Computed values

aluminum nitride AlN, Al-site vacancy paired with a substitutional O impurity at the N site, charge +1, spin 3/2, about Cs symmetry, nucleus: Al with 4 N at 1.88 to 1.90 Å, 1.9 Å from the atom with the most spin, mean of 2 alike by DFT-HSE06 (remark: a state with opposed spins is lower; the ground state is unsure; the isotropic part lacks core polarization) → principal ²⁷Al hyperfine value (smallest in size) -7.89 MHz, principal ²⁷Al hyperfine value (middle in size) -9.05 MHz, principal ²⁷Al hyperfine value (largest in size) -9.33 MHz
amorphous InGaZnO<sub>4</sub> capped with amorphous Al<sub>2</sub>O<sub>3</sub>, added Cl atom (bonded to 3 Al at 2.26 to 2.44 Å; 5.2 Å into the amorphous Al2O3 from the interface) at an O vacancy with added Cl (charge +1; 5.2 Å into the amorphous Al2O3 from the interface) in a stack by DFT-HSE06 (remark: one small model of the interface) → intrinsic-atomic-orbital (IAO) charge of Cl (ground state) -0.07 e
CH adlayer on the Ni/Si-terminated NiSi(111) surface, surface cell area 1.16 nm² by rev-vdW-DF2 (remark: not checked against measurements) → mean formation energy per adsorbate (0.9 per nm², against CH4(g) and H2(g)) 0.94 eV, mean formation energy per adsorbate (3.5 per nm², against CH4(g) and H2(g)) 1.07 eV, mean formation energy per adsorbate (5.2 per nm², against CH4(g) and H2(g)) 1.07 eV
reaction Co(CO)<sub>2</sub>(NO)(OH<sub>2</sub>)(g) + e⁻ → Co(CO)<sub>2</sub>(OH<sub>2</sub>)⁺(g) + NO(g) + 2e⁻ by ωB97M-V//ωB97X-D3(BJ) (remark: not checked against measurements; spin-contaminated) → thermochemical threshold energy at 0 K 7.51 eV
clean (111) surface of iridium, surface Ir atom (bonded to 9 Ir, and to Sn of the adsorbate; 0.1 Å above the adsorbate-free surface's top heavy atom) beside reacted Sn(NMe2)4 (split into C6H18N3Sn (on Ir) and C2H6N (on Ir)), surface coverage 0.98 nm⁻² by r²SCAN on r²SCAN+rVV10 geometries (remark: other products may be lower) → Bader charge of Ir (ground state) -0.28 e, Bader charge of Ir (with the core hole, counting its charge) -0.42 e
Nb2N (P-31m), Ag migration by the interstitial mechanism by DFT-r2SCAN (remark: not checked against measurements) → migration barrier (within the (001) plane) 1.39 eV, migration barrier (in all three dimensions) 2.97 eV, solution energy at the highest saddle (against bulk Ag) 8.07 eV
NH<sub>2</sub>/NH-terminated amorphous Si<sub>3</sub>N<sub>4</sub> (4.3 NH<sub>2</sub>/nm², 4.3 NH/nm²), reaction N-H* + HfI4 → N-HfI3* + HI at a full inhibitor layer of butanal (bound by butanal → C4H8O*; 0.9 per nm²), 1.16 nm² supercell by HSE06-D3(BJ)//r²SCAN+rVV10 (remark: not checked against measurements; its edge-sharing tetrahedra may be unusually reactive; one patch of a glass that a learned potential made; other bonds change too; the slab has a lower form) → reaction energy (from the separated reactants to the adsorbed products) -2.48 eV, reaction energy (from the separated reactants to the separated products) -1.35 eV
gas-phase reaction ZnMe(NEtMe) → ZnMe(NHMe) + C2H4 by ωB97M-V//PBE0-D3(BJ) (remark: not checked against measurements) → activation enthalpy at 298 K (one step) 265.6 kJ/mol, Gibbs energy of activation at 298 K and 1 bar (one step) 265 kJ/mol, Gibbs energy of activation at 500 K and 1 bar (one step) 265 kJ/mol, Gibbs energy of activation at 700 K and 1 bar (one step) 265 kJ/mol
a-Al<sub>2</sub>O<sub>3</sub> slab with 7.2 surface OH per nm², reaction Mo(CO)6 → Mo(CO)5* + CO at a full inhibitor layer of (dimethylamino)dimethyl(octyl)silane (bound by SiMe2(nOct)(NMe2) + H* → SiC10H23* + C2H7N; 2.7 per nm²), less one molecule per cell,, 1.11 nm² supercell, gas pressure 10 Pa by transition-state theory on HSE06-D3(BJ)//r²SCAN+rVV10 (remark: not checked against measurements; an unconfirmed saddle; one patch of a glass that a learned potential made; the slab has a lower form; with estimated vibrations) → Arrhenius activation energy of the reaction from the adsorbed state (250 °C) 1.87 eV, log10 of the rate constant of the reaction from the adsorbed state in s⁻¹ (250 °C) -5.8, log10 of the reverse rate constant in s⁻¹ (250 °C) 6.6, log10 of the reaction probability per collision (250 °C) -17.3
the gas-phase ligand exchange WOCl4 + SiH2Cl2 → WH(O)Cl3 + SiHCl3 by transition-state theory with Eckart tunneling on ωB97M-V//ωB97X-D3(BJ) (remark: not checked against measurements) → log10 of the reaction probability per collision (100 °C, high-pressure limit) -16.2, log10 of the reaction probability per collision (200 °C, high-pressure limit) -14.0, log10 of the reaction probability per collision (300 °C, high-pressure limit) -12.6, log10 of the reaction probability per collision (400 °C, high-pressure limit) -11.6
CH<sub>3</sub> adsorbate layer on the Si termination of HfSi(210) (axis convention b < c < a), surface cell area 1.07 nm² by rev-vdW-DF2 → work function (0.9 per nm²) 4.01 eV, mean Bader charge per adsorbate (0.9 per nm²) -0.69 e, work function (1.9 per nm²) 4.87 eV, mean Bader charge per adsorbate (1.9 per nm²) -0.53 e, work function (3.7 per nm²) 4.80 eV, mean Bader charge per adsorbate (3.7 per nm²) -0.55 e
Si-Si bond scission by OH⁻(aq) at the SiH<sub>2</sub>-SiH<sub>2</sub> unit of cyclo-SiH<sub>2</sub>(SiH<sub>2</sub>)<sub>5</sub> (a molecular model of a-Si), associative attack at 1 molar etchant, with 3 more water molecules included explicitly by ωB97M-V/SMD//B3LYP-D4 (remark: this method missed its lab check) → gas-phase electronic part of the Gibbs energy barrier at 25 °C -96.8 kJ/mol, continuum solvation part of the Gibbs energy barrier at 25 °C 80.6 kJ/mol, zero-point part of the Gibbs energy barrier at 25 °C 12.9 kJ/mol, thermal enthalpy part of the Gibbs energy barrier at 25 °C -1.3 kJ/mol, entropic (-TΔS) part of the Gibbs energy barrier at 25 °C 57.1 kJ/mol
aqueous conversion of [Hf(C4H3O6)(OH)(H2O)4] (square antiprismatic, singlet, ligand bound by 1 alcohol O and 2 carboxyl O, protonated at alcohol O) to [Hf(C4H3O6)(OH)(H2O)3] (capped octahedral, singlet, ligand bound by 1 alcohol O and 2 carboxyl O, protonated at alcohol O), balanced by liquid water; ligand, in any protonation state: L-tartrate by ωB97M-V/SMD//B3LYP-D4 with 12 explicit outer waters and a learned potential's vibrations (remark: not checked against measurements; unsure by about 10 kJ/mol) → standard Gibbs energy change at 25 °C 2.0 kJ/mol
abstraction reaction SiH<sub>2</sub>(CH<sub>3</sub>)<sub>2</sub> + OH → SiH<sub>2</sub>(CH<sub>2</sub>)(CH<sub>3</sub>) + H<sub>2</sub>O in the gas phase by PW6B95-D3(BJ)//ωB97X-D3(BJ) → reaction enthalpy at 298 K -64.3 kJ/mol
a-TiO<sub>2</sub> slab with 4.1 surface OH per nm², reaction O-[C5H13O2Si]* + MoO2Cl2 → O-MoOCl2(O[C5H13O2Si])* at a full inhibitor layer of trimethoxy(propyl)silane (bound by Si(nPr)(OMe)3 + H* → SiC5H13O2* + CH4O; 2.0 per nm²), less one molecule per cell,, 1.46 nm² supercell, gas pressure 10 Pa by transition-state theory on optB88-vdW//r²SCAN+rVV10 (remark: not checked against measurements; from a constrained structure, not a true saddle; one patch of a glass that a learned potential made; other bonds change too; the product can fall back, so it assumes a further step that takes 1 s; with estimated vibrations) → log10 of the net rate per site in s⁻¹, ignoring competing reactions (250 °C) -6.2, log10 of the net rate per site in s⁻¹, ignoring competing reactions (400 °C) -7.9, log10 of the net rate per site in s⁻¹, ignoring competing reactions (550 °C) -8.9
CeO2 (Fm-3m), fluorite-type structure, in shear on (001) along [110], other stresses relaxed by DFT-r2SCAN → true shear stress (at 1.4% shear strain) 0.76 GPa, true shear stress (at 3.5% shear strain) 1.91 GPa, true shear stress (at 7% shear strain) 3.75 GPa, true shear stress (at 10.5% shear strain) 5.48 GPa, true shear stress (at 14% shear strain) 7.06 GPa, true shear stress (at 17.5% shear strain) 8.40 GPa